Computed values

crystal & symmetry & case & functional & result \\
\hline
LaZnAl2Si & I4mm & neutral La vacancy, 25-atom cell & TPSS & mean density of states in a window of roughly ±0.4 eV centred on EF 0.417 states/eV per atom \\
HfS4Sr2(100) & #55 & thickness t = 18.2 Å & optPBE-vdW & electron affinity 3.95 eV \\